{"formula": "(110) LaBi2 surface", "sg": "Cmce", "case": "d_slab = 4.6 Å", "xc": "vdW-DF-cx", "remark": "doubtful", "N(E) within ~0.2 eV of E_F [states/eV per atom]": 0.284}
{"formula": "NaYAgIn", "case": "(110) surface slab, approx. thickness 8 Å, Zn instead of the outermost In", "xc": "PBE", "N(E) within ~0.2 eV of E_F [states/eV per atom]": 0.853}